Simulation summary

harmonic transition-state theory on RPBE//rev-vdW-DF2 run on step from cyclo[C(CHCH)CCHCHCH]* and O* (initial state) to cyclo[C(CCH)CCHCHCH]* and OH* (final state) on the Ir(211) facet finished: log10(kf/s⁻¹) at 200 °C, per site at unit coverages = -3.4, log10(kf/s⁻¹) at 300 °C, per site at unit coverages = -0.4, log10(kf/s⁻¹) at 400 °C, per site at unit coverages = 1.7, log10 of the reverse rate coefficient in s⁻¹ per surface site at 300 °C, for unit coverages of the reacting species = -0.9